Simulation summary

| Compound | Symmetry | System | Theory | Result |
|---|---|---|---|---|
| TaSiC2 | P3m1 | at the lattice parameters of VSiC2 | DFT (PBEsol) | density of states within about 0.2 eV of the Fermi energy 0.269 states/eV per atom |
| KNa3In2Al2 | P-4m2 | uniaxially strained by +1% along [110] | DFT (PBE) | density of states within about 0.2 eV of the Fermi energy 0.194 states/eV per atom |
| TiMoCo4 | F-43m | +1.5% uniaxial strain along [111] | DFT-LDA | density of states within about 0.2 eV of the Fermi energy 1.756 states/eV per atom |
| TiGe | P63/mmc | - | r2SCAN meta-GGA | density of states within about 0.2 eV of the Fermi energy 0.269 states/eV per atom; average Fermi velocity 3.386 10⁵ m/s |